BH2 adsorbed on Pt(111) was studied in rev-vdW-DF2 (remark: some starts fell apart, so it may be short-lived), where its shortest bond from adsorbate B to surface Pt equals 2.02 Å, its shortest bond from adsorbate H to surface Pt equals 1.80 Å and its B-H bond length within the adsorbate equals 1.34 Å.